Calculated properties

With DFT-r2SCAN, we obtain for an O atom (bonded to 1 In, 1 Ga and 2 Zn; 3.18 Å from the defect) at an O vacancy holding two H (charge +2; as one H on metal and a hydroxyl; the missing O was bonded to 2 In and 2 Zn; nearest metals Zn at 1.7 Å, Zn at 1.9 Å, In at 2.9 Å, In at 3.4 Å and Ga at 3.5 Å) in amorphous phase of InGaZnO4 (270 K/ps quench) (remark: not checked against measurements; a learned potential made the glass; includes a lasting rearrangement of the glass; without the cell's charged background, about 0.2 eV higher per unit of positive charge; with the core hole its sign may differ) an initial-state O 1s binding-energy shift (relative to its element's mean in the defect-free film) of 0.36 eV and an initial-state O 1s binding-energy shift (relative to the same atom without the defect) of 0.09 eV.